## HfFeCo4 (space group F-43m)
r2SCAN results
formation energy: -0.17 eV/atom

## LuPtSi2 (space group Cmcm)
r2SCAN results
formation energy: -0.94 eV/atom